Simulation summary

Within LAK on r²SCAN geometries, an O atom (bonded to 2 In and 1 Ga at 1.83 to 2.21 Å) in amorphous form of InGaZnO4 (quenched, defect-free, sample ID 8) (remark: such values missed their lab check; a learned potential made the glass) is found to have a C_Q(¹⁷O) of -4.70 MHz.